Computed values

HfGeO4 (I4_1/a), neutral point defect O(i), 24-atom cell by HSE06@PBE => calculated width of the largest electronic gap close to EF 6.171 eV, calculated energy gap between occupied and unoccupied states 6.171 eV
ordered Mg0.5Cd0.5Se (Pmn2_1) by DFT (PBEsol) => enthalpy of formation -0.89 eV atom⁻¹